formula; system; theory; remark; result
H_i at the C49-TiSi2(021)/Si(110) interface; 1.19×10¹⁴ atoms/cm²; r²SCAN; "the contact is strongly strained; an idealized interface; this method failed its lab check"; "energy of an interstitial in bulk Si relative to the main interface site 1.72 eV; energy of an interstitial at the interface relative to the main interface site 0.00 eV; site energy of the impurity at a bulk Si lattice site in C49-TiSi2 with respect to the main interface site 1.10 eV; interstitial site energy inside C49-TiSi2, referenced to the main interface site 1.04 eV"
junction between InP and In0.625Ga0.375As0.75P0.25 on InP(001); -; HSE06+SOC; -; "conduction band offset Ec(In0.625Ga0.375As0.75P0.25) − Ec(InP) -0.255 eV; valence band offset Ev(InP) − Ev(In0.625Ga0.375As0.75P0.25) -0.365 eV; calculated energy gap of InP 1.384 eV; calculated energy gap of In0.625Ga0.375As0.75P0.25 0.764 eV"
I4/mmm TaNi2(112) on P212121 BeO2H2(001); -; r²SCAN+rVV10 with HSE06 band edges; this method failed a lab check: a barrier's change between two metals on one substrate; "Schottky barrier height for electrons 2.45 eV; Schottky barrier height for holes 5.15 eV"
Ir(001) on Cu2O(111) (cuprite structure); -; r²SCAN+rVV10; this method failed a lab check: a work of adhesion's change between two substrates; "interfacial work of separation 2.87 J m⁻²; work of adhesion (lesser of the work of separation and twice the metal surface energy) 2.87 J m⁻²; equilibrium contact angle 101 deg"
R-3m LiPb(10-11) on P-3m1 PtSe2(0001); -; r²SCAN+rVV10; -; "interfacial work of separation 0.94 J m⁻²; shortest interatomic distance across the interface 2.49 Å; Φ(LiPb) − Φ(PtSe2) -2.21 eV"
junction between Al0.3125In0.6875As and ZnTe on InAs(110); -; HSE06+SOC; this method failed a lab check: barrier for electrons; conduction band offset Ec(ZnTe) − Ec(In0.6875Al0.3125As) 1.273 eV
bilayer with MoSi2N4 on top of MoSTe; -; HSE06 with r²SCAN's spin-orbit shift; -; "calculated energy gap of MoSTe 1.490 eV; calculated energy gap of MoSi2N4 2.396 eV"
F-43m ZnTe (110)/Fm-3m Na2Te (110) heterojunction; -; r²SCAN+rVV10 with HSE06 band edges; -; "valence band offset Ev(ZnTe) − Ev(Na2Te) 0.87 eV; conduction band offset Ec(ZnTe) − Ec(Na2Te) 0.18 eV"
P4/mmm Ba2Nb5O9 (001)/P-6m2 InSe (0001) Schottky contact; -; r²SCAN+rVV10 with HSE06 band edges; this method failed a lab check: a barrier's change between two metals on one substrate; "Schottky barrier height for electrons -0.19 eV; Schottky barrier height for holes 1.29 eV"
P-421c Pd4Se (100) grown on P21/c SrBiO3 (011); -; r²SCAN+rVV10; -; "shortest interatomic distance across the interface 2.02 Å; dipole potential step across the interface 1.26 eV"
Ni (111) deposited on Sr-terminated SrZrO3 (101) (orthorhombic perovskite structure); -; r²SCAN+rVV10 with HSE06 band edges; -; Schottky barrier height for electrons 2.05 eV
R-3m Th3N4(0001) on R-3m Al4C3(0001); -; r²SCAN+rVV10; -; "interfacial work of separation 0.86 J m⁻²; shortest interatomic distance across the interface 2.03 Å; dipole potential step across the interface -0.04 eV"
Cu (111) deposited on Na2O (110) (antifluorite structure); -; r²SCAN+rVV10 with HSE06 band edges; -; Schottky barrier height for electrons 1.02 eV
P4mm PbTiO3(100) on P-6m2 InSe(0001); -; r²SCAN+rVV10; -; "interfacial work of separation 0.35 J m⁻²; shortest interatomic distance across the interface 2.96 Å; dipole potential step across the interface 0.15 eV"
Al2O3–crystalline Nb3HfN4 interface, with 4.5 O/nm² at the interface; -; r²SCAN; a learned potential made the glass; vacuum work function of the separated metal slab 5.787 eV
Ni(111) on TiSi(001) (FeB structure); -; r²SCAN+rVV10; -; interface distance d_int 1.67 Å